Formula & Space group & Case & Theory & Remark & E$_f$ [eV] \\
\hline
ordered GeS$_{0.5}$Te$_{0.5}$ & Cm, no. 8 & neutral tellurium-on-sulfur antisite defect (site 1 of 2), 32-atom supercell, referenced to the pure elements & TPSS & doubtful: it includes the strain energy of another functional's geometry & 0.72 \\
β-Nb2N & P-31m & neutral Nb vacancy, 27-atom cell, N-rich & MACE-MPA-0 (machine-learned potential) & - & 1.24 \\
VTaNbC3 & P3m1 & neutral V-on-Nb antisite, 24-atom cell, from the pure elements & PET-OMat-S (machine-learned potential) & - & 0.35 \\
L10 VIr & P4/mmm & neutral Ir vacancy, under +0.75% of biaxial strain in the (001) plane, 32-atom cell, Ir-rich & DFT-PBEsol & - & 3.36 \\
InGa$_4$AlP$_6$ & P1, no. 1 & neutral gallium-on-phosphorus antisite defect (site 2 of 6), 24-atom supercell, referenced to the pure elements & PW91 & doubtful: it includes the strain energy of another functional's geometry & 2.71 \\
Mg$_2$Ni$_3$Ga & R$\bar{3}$m, no. 166 & neutral magnesium monovacancy, 24-atom supercell, referenced to the pure elements & DFT-PBEsol & - & 2.17 \\
TaWMo3P5 & P3m1 & neutral Mo vacancy (site 1 of 3), 30-atom cell, from the pure elements & DFT (r2SCAN) & doubtful: it includes the strain energy of another functional's geometry & 2.27 \\
HfTiS2Se2 & Pm & neutral Se-on-S antisite (next to 2 Hf and 1 Ti), 24-atom cell, from the pure elements & r²SCAN+D3(BJ) & - & 0.51 \\